Calculated properties

formula, case, method, remark, atoms-in-molecules (AIM) charge on Hf with the core vacancy present and its charge counted [e], core-hole-induced increase in the adsorbate's Bader electron count (overestimates CT)
"silanol-terminated SiO₂ (α-cristobalite, (101) face) with 4.9 single ≡Si–OH sites per nm²", "Hf atom (in Cl2HfO; bonded to O and 2 Cl, and to 2 O of the surface) of the adsorbed product of the step O-HfCl3* + O → O-HfOCl2* + Cl (earlier: HfCl4 binds at O-H and loses Cl as HCl), adsorption density 0.61 nm⁻²", r2SCAN on r2SCAN+rVV10 geometries, "the product may have lower forms; less sure, as electrons probably drifted into a level that the hole pulls down", 2.58, 0.41